crystal  system  functional  remark  result
gaseous MoOCl4  10 Pa in 100 Pa of N2  unimolecular rate theory on CCSD(T)//PBE0-D3(BJ)  the same calculation in ωB97M-V missed its lab check on main-group rates  log10 of an upper bound on the total one-step unimolecular decomposition rate in s⁻¹ at 100 °C -9.7; log10 of an upper bound on the total one-step unimolecular decomposition rate in s⁻¹ at 200 °C -4.7; log10 of an upper bound on the total one-step unimolecular decomposition rate in s⁻¹ at 300 °C -1.6; log10 of an upper bound on the total one-step unimolecular decomposition rate in s⁻¹ at 400 °C 0.4; temperature at which the maximum estimate of the total one-step unimolecular dissociation rate reaches 0.01 s⁻¹ 285 °C
gaseous TiI4  p = 10 Pa, p(N2) = 100 Pa  unimolecular rate theory on ωB97M-V//PBE0-D3(BJ)  this method missed its lab check on main-group rates; unsure, as CCSD(T) disagrees  log10 of an upper bound on the total one-step unimolecular decomposition rate in s⁻¹ at 100 °C -10.7; log10 of an upper bound on the total one-step unimolecular decomposition rate in s⁻¹ at 200 °C -5.8; log10 of an upper bound on the total one-step unimolecular decomposition rate in s⁻¹ at 300 °C -2.7; log10 of an upper bound on the total one-step unimolecular decomposition rate in s⁻¹ at 400 °C -0.6; temperature at which the maximum estimate of the total one-step unimolecular dissociation rate reaches 0.01 s⁻¹ 330 °C
gaseous Rh(EtCp)(cod)  10 Pa in 100 Pa of N2, cod: 1,5-cyclooctadiene  unimolecular rate theory on PBE0-D3(BJ)  the same calculation in ωB97M-V missed its lab check on main-group rates; faster routes may be missing; the fastest channel needs a change of spin, so may be far slower  log10 of an upper bound on the total one-step unimolecular decomposition rate in s⁻¹ at 100 °C -25.3; log10 of an upper bound on the total one-step unimolecular decomposition rate in s⁻¹ at 200 °C -16.2; log10 of an upper bound on the total one-step unimolecular decomposition rate in s⁻¹ at 300 °C -10.0; log10 of an upper bound on the total one-step unimolecular decomposition rate in s⁻¹ at 400 °C -5.5; temperature at which the maximum estimate of the total one-step unimolecular dissociation rate reaches 0.01 s⁻¹ 505 °C
gaseous WO2F  p = 10 Pa, p(N2) = 100 Pa  unimolecular rate theory on ωB97M-V//PBE0-D3(BJ)  this method missed its lab check on main-group rates; spin-contaminated  log10 of an upper bound on the total one-step unimolecular decomposition rate in s⁻¹ at 100 °C -69.8; log10 of an upper bound on the total one-step unimolecular decomposition rate in s⁻¹ at 200 °C -52.2; log10 of an upper bound on the total one-step unimolecular decomposition rate in s⁻¹ at 300 °C -40.9; log10 of an upper bound on the total one-step unimolecular decomposition rate in s⁻¹ at 400 °C -32.9
gaseous Al(CH3)ClF  p = 10 Pa, p(N2) = 100 Pa  unimolecular rate theory on ωB97M(2)//PBE0-D3(BJ)  the same calculation in ωB97M-V missed its lab check on main-group rates  log10 of an upper bound on the total one-step unimolecular decomposition rate in s⁻¹ at 100 °C -31.9; log10 of an upper bound on the total one-step unimolecular decomposition rate in s⁻¹ at 200 °C -21.5; log10 of an upper bound on the total one-step unimolecular decomposition rate in s⁻¹ at 300 °C -14.8; log10 of an upper bound on the total one-step unimolecular decomposition rate in s⁻¹ at 400 °C -10.3; temperature at which the maximum estimate of the total one-step unimolecular dissociation rate reaches 0.01 s⁻¹ 750 °C
gaseous Rh(acac)(cod)  10 Pa in 100 Pa of N2, acac: acetylacetonate, cod: 1,5-cyclooctadiene  unimolecular rate theory on ωB97M(2)//PBE0-D3(BJ)  the same calculation in ωB97M-V missed its lab check on main-group rates; faster routes may be missing  log10 of an upper bound on the total one-step unimolecular decomposition rate in s⁻¹ at 100 °C -22.4; log10 of an upper bound on the total one-step unimolecular decomposition rate in s⁻¹ at 200 °C -13.1; log10 of an upper bound on the total one-step unimolecular decomposition rate in s⁻¹ at 300 °C -7.0; log10 of an upper bound on the total one-step unimolecular decomposition rate in s⁻¹ at 400 °C -2.7; temperature at which the maximum estimate of the total one-step unimolecular dissociation rate reaches 0.01 s⁻¹ 420 °C
gaseous AlCl3  p = 10 Pa, p(N2) = 100 Pa  unimolecular rate theory on ωB97M-V//PBE0-D3(BJ)  this method missed its lab check on main-group rates; faster routes may be missing  log10 of an upper bound on the total one-step unimolecular decomposition rate in s⁻¹ at 100 °C -56.4; log10 of an upper bound on the total one-step unimolecular decomposition rate in s⁻¹ at 200 °C -40.4; log10 of an upper bound on the total one-step unimolecular decomposition rate in s⁻¹ at 300 °C -30.4; log10 of an upper bound on the total one-step unimolecular decomposition rate in s⁻¹ at 400 °C -24.0
gaseous SiBr3Cl  p = 10 Pa, p(N2) = 100 Pa  unimolecular rate theory on ωB97M(2)//PBE0-D3(BJ)  the same calculation in ωB97M-V missed its lab check on main-group rates  log10 of an upper bound on the total one-step unimolecular decomposition rate in s⁻¹ at 100 °C -35.2; log10 of an upper bound on the total one-step unimolecular decomposition rate in s⁻¹ at 200 °C -24.5; log10 of an upper bound on the total one-step unimolecular decomposition rate in s⁻¹ at 300 °C -17.8; log10 of an upper bound on the total one-step unimolecular decomposition rate in s⁻¹ at 400 °C -13.1
gaseous SiBr2  p = 10 Pa, p(N2) = 100 Pa  unimolecular rate theory on PBE0-D3(BJ)  the same calculation in ωB97M-V missed its lab check on main-group rates  log10 of an upper bound on the total one-step unimolecular decomposition rate in s⁻¹ at 100 °C -39.7; log10 of an upper bound on the total one-step unimolecular decomposition rate in s⁻¹ at 200 °C -29.3; log10 of an upper bound on the total one-step unimolecular decomposition rate in s⁻¹ at 300 °C -22.6; log10 of an upper bound on the total one-step unimolecular decomposition rate in s⁻¹ at 400 °C -17.9
gaseous CH2CCH2  p = 10 Pa, p(N2) = 100 Pa  unimolecular rate theory on PBE0-D3(BJ)  the same calculation in ωB97M-V missed its lab check on main-group rates; faster routes may be missing  log10 of an upper bound on the total one-step unimolecular decomposition rate in s⁻¹ at 100 °C -35.1; log10 of an upper bound on the total one-step unimolecular decomposition rate in s⁻¹ at 200 °C -24.3; log10 of an upper bound on the total one-step unimolecular decomposition rate in s⁻¹ at 300 °C -17.3; log10 of an upper bound on the total one-step unimolecular decomposition rate in s⁻¹ at 400 °C -12.5
gaseous NbI5  p = 10 Pa, p(N2) = 100 Pa  unimolecular rate theory on PBE0-D3(BJ)  the same calculation in ωB97M-V missed its lab check on main-group rates  log10 of an upper bound on the total one-step unimolecular decomposition rate in s⁻¹ at 100 °C -2.2; log10 of an upper bound on the total one-step unimolecular decomposition rate in s⁻¹ at 200 °C 0.9; log10 of an upper bound on the total one-step unimolecular decomposition rate in s⁻¹ at 300 °C 2.7; log10 of an upper bound on the total one-step unimolecular decomposition rate in s⁻¹ at 400 °C 3.9; temperature at which the maximum estimate of the total one-step unimolecular dissociation rate reaches 0.01 s⁻¹ 105 °C
gaseous H2O2  10 Pa in 100 Pa of N2  unimolecular rate theory on PBE0-D3(BJ)  the same calculation in ωB97M-V missed its lab check on main-group rates; faster routes may be missing  log10 of an upper bound on the total one-step unimolecular decomposition rate in s⁻¹ at 100 °C -16.7; log10 of an upper bound on the total one-step unimolecular decomposition rate in s⁻¹ at 200 °C -11.1; log10 of an upper bound on the total one-step unimolecular decomposition rate in s⁻¹ at 300 °C -7.5; log10 of an upper bound on the total one-step unimolecular decomposition rate in s⁻¹ at 400 °C -4.9; temperature at which the maximum estimate of the total one-step unimolecular dissociation rate reaches 0.01 s⁻¹ 575 °C
gaseous CH3C(CH2)CCH  p = 10 Pa, p(N2) = 100 Pa  unimolecular rate theory on ωB97M-V//PBE0-D3(BJ)  this method missed its lab check on main-group rates; faster routes may be missing  log10 of an upper bound on the total one-step unimolecular decomposition rate in s⁻¹ at 100 °C -34.6; log10 of an upper bound on the total one-step unimolecular decomposition rate in s⁻¹ at 200 °C -23.3; log10 of an upper bound on the total one-step unimolecular decomposition rate in s⁻¹ at 300 °C -15.9; log10 of an upper bound on the total one-step unimolecular decomposition rate in s⁻¹ at 400 °C -10.7; temperature at which the maximum estimate of the total one-step unimolecular dissociation rate reaches 0.01 s⁻¹ 685 °C
gaseous Sc(Me-amd)Cp2  10 Pa in 100 Pa of N2, Me-amd: N,N'-dimethylacetamidinate  unimolecular rate theory on PBE0-D3(BJ)  the same calculation in ωB97M-V missed its lab check on main-group rates; faster routes may be missing  log10 of an upper bound on the total one-step unimolecular decomposition rate in s⁻¹ at 100 °C -21.5; log10 of an upper bound on the total one-step unimolecular decomposition rate in s⁻¹ at 200 °C -13.9; log10 of an upper bound on the total one-step unimolecular decomposition rate in s⁻¹ at 300 °C -8.6; log10 of an upper bound on the total one-step unimolecular decomposition rate in s⁻¹ at 400 °C -5.5; temperature at which the maximum estimate of the total one-step unimolecular dissociation rate reaches 0.01 s⁻¹ 555 °C
gaseous CoO  p = 10 Pa, p(N2) = 100 Pa  unimolecular rate theory on r2SCAN-D4//PBE0-D3(BJ)  the same calculation in ωB97M-V missed its lab check on main-group rates  log10 of an upper bound on the total one-step unimolecular decomposition rate in s⁻¹ at 100 °C -53.5; log10 of an upper bound on the total one-step unimolecular decomposition rate in s⁻¹ at 200 °C -40.8; log10 of an upper bound on the total one-step unimolecular decomposition rate in s⁻¹ at 300 °C -32.5; log10 of an upper bound on the total one-step unimolecular decomposition rate in s⁻¹ at 400 °C -26.7
gaseous Ru(C6H6)(tmm)  10 Pa in 100 Pa of N2, tmm: trimethylenemethane  unimolecular rate theory on r2SCAN-D4//PBE0-D3(BJ)  the same calculation in ωB97M-V missed its lab check on main-group rates  log10 of an upper bound on the total one-step unimolecular decomposition rate in s⁻¹ at 100 °C -22.6; log10 of an upper bound on the total one-step unimolecular decomposition rate in s⁻¹ at 200 °C -13.9; log10 of an upper bound on the total one-step unimolecular decomposition rate in s⁻¹ at 300 °C -8.2; log10 of an upper bound on the total one-step unimolecular decomposition rate in s⁻¹ at 400 °C -4.2; temperature at which the maximum estimate of the total one-step unimolecular dissociation rate reaches 0.01 s⁻¹ 475 °C